Calculated properties

Calculations on cubic TiIrZn2 (No. 225) with r²SCAN yield a net magnetic moment of 0.0 μB per atom.

Calculations on cubic CrAs (chromium monoarsenide) (No. 216) with r²SCAN yield a net magnetic moment of 1.5 μB per atom. Experiment gives CrAs (zincblende, F-43m) a saturation moment per atom of 1.5 μB (film, 300 K, epitaxial on GaAs(001), field in plane, SQUID magnetometry).

Calculations on LaCu3Cr4O12 (Im-3) with r2SCAN+U yield a net magnetic moment of 0.0 μB per atom.

Calculations on tetragonal MgRuSb (No. 129) with r²SCAN yield a net magnetic moment of 0.0 μB per atom.

Calculations on AgMn31N32 (I4/mmm) with r²SCAN yield a net magnetic moment of 0.1 μB per atom.

Calculations on monoclinic BaAs2S4 (No. 14) with HSEsol yield a net magnetic moment of 0.0 μB per atom.

With r²SCAN, we obtain for double perovskite Sr2AlTaO6 (Fm-3m) a net magnetic moment of 0.0 μB per atom.

Calculations on triclinic In(IO3)2(OH)·H2O (No. 2) with r2SCAN+rVV10 yield a net magnetic moment of 0.0 μB per atom.

With rev-vdW-DF2, we obtain for rhombohedral LiTbS2 (No. 166) (remark: 4f moments left out) a net magnetic moment of 0.0 μB per atom.

With r2SCANh, we obtain for monoclinic Ba15SrCu16O24 (No. 8) a net magnetic moment of 0.0 μB per atom.

With r²SCAN, we obtain for hexagonal LaCu2Ga3 (No. 191) a net magnetic moment of 0.0 μB per atom.

Calculations on triclinic BaGe7P10 (No. 1) with r²SCAN yield a net magnetic moment of 0.0 μB per atom.